First-principles data

Formula  Space group  Method  Cell volume per atom [Å^3/atom]
Cs2SnO3  Cmcm  r2SCAN  21.4
magnesium titanium gallium boride (MgTiGa2B3)  P-3m1  r2SCAN  12.0